Formula  Space group  System  measured  Method  Remark  Calculated Eg [eV]
Ni2B  No. 140  pressure: 6 GPa  Ni2B (I4/mcm) at ambient pressure: band gap 0 eV (metallic, no gap)  LDA  -  0.00
full-Heusler MnCo2Al  -  biaxially strained by +2.4% in the (111) plane  -  r2SCAN+rVV10  -  0.00
K2PtCl4  P4/mmm  -  -  PBEsol  -  1.81
In4Se3S  R3m  -0.5% uniaxial strain along [11-20]  -  rVV10  doubtful: the gap is so narrow that the bands may be crossed or inverted  0.14
GaSiIO6  P312  -  -  evGW0@r2SCAN  -  2.62
In2AlGaTe4  No. 121  -  -  HSE06  -  0.25
Ti2Ag  I4/mmm  +2% uniaxial strain along [100], other dimensions held  -  HSE06  -  0.00
ordered Sn0.5Si0.5O2  No. 82  -  -  HSE06  -  5.24
NiTaO4  No. 119  -  -  HSE06  doubtful: a missing or small moment may come from starting with too little spin, or none  0.00
HgF2  Fm-3m  -  -  LDA  -  0.68
SnGe5Se5Te  No. 156  -  -  LDA+SOC  -  0.16
Sc2GeSe  No. 166  at the lattice parameters of Sc2GeS  -  r²SCAN  -  0.00
Sc2GeO5  No. 36  at the lattice parameters of Sc2SiO5  -  HSE06  -  5.40
Sc2Se  No. 186  at the lattice parameters of Sc2S  -  TASK  -  0.00
CuNO3  No. 167  -  -  mBJ  -  0.70
HfNb4  C2/m  -  -  HSE06  -  0.00
Ca6SnO8  No. 225  at the lattice parameters of Cd6SnO8  -  r²SCAN  -  4.08
TiZrTa2Ge2  No. 107  -  -  HSE12s  -  0.00
AlB2As3  No. 156  -  -  DD-RSH-CAM  -  1.03
Pd3Pt3Ag2  No. 10  -  -  HSE06  -  0.00
IBr3  No. 2  -  -  DD-RSH-CAM  -  2.95
Al3N2As  No. 156  at the lattice parameters of Ga3N2As  -  HSE06  -  0.00
Cr2MoRh9  P-3m1  -  -  WC  -  0.00
ordered BaS0.5Te0.5  No. 166  at the lattice parameters of Pb2STe  -  M06-SX  -  1.65